Q: What does the DFT code (rVV10) give for the copper form of boron-substituted laumontite-type silica with 0 Ge?
A: The binding of N2 is 99.8 kJ/mol, the binding of CO2 is 44.7 kJ/mol, the density is 1.98 g/cm³ and the largest sphere that passes is 3.3 Å.